crystal  symmetry  functional  density [g/cm³]  mean distance to the nearest neighbour [Å]  lattice constant a [Å]  lattice constant c [Å]  shortest distance from Mn to another atom [Å]  experimental value
hcp Mn  P6₃/mmc  GGA-PBEsol  8.845  2.435  2.452  3.963  2.435  Mn (bcc): density = 7.43 g/cm³ (293 K)